compound, space group, functional, result
La3Mg2Si4B6, Amm2, r2SCAN, E_form -0.6 eV/atom
tetragonal CsCuCdS2, I-4m2, r2SCAN+rVV10, magnetic moment per atom 0.0 μB/atom
orthorhombic SrY2O4, Pnma, HSE06, high-frequency relative permittivity 3.67; frequency of the softest optical mode at the Brillouin-zone center 68 cm-1; top of the phonon spectrum at Γ with the LO–TO correction applied 634 cm-1; mean infrared-active phonon frequency 146 cm-1
rhombohedral CuScO2, R-3m, "HSE06, of the electrons alone, at long wavelengths", refractive index anisotropy (Δn) 0.029; index of refraction (n) 2.196
rhombohedral BN, -, "at 0 K, r2SCAN", largest component of the clamped Pockels tensor 4.24 pm/V; highest clamped EO figure of merit n³r 38.2 pm/V; n³r^S/ε in the optimum orientation (ε ∥ applied field) 6.40 pm/V
cubic AlIrS, P213, r2SCAN, E_form -0.3 eV/atom
orthorhombic ScTaO2F4, Amm2, "an optimally tuned hybrid (PBE-based, with a spin-orbit correction)", excess of the minimum direct energy gap over Eg as predicted by the optimally tuned hybrid 0.99 eV
tetragonal Tl2HgSnS4, I-42m, HSE06 with spin-orbit coupling, overall proportion of CBM spin polarization along one axis from HSE06 50 %; Eg^dir − Eg (HSE06+SOC) 0.00 eV; valence-band-edge valley splitting calculated with HSE06 0.000 meV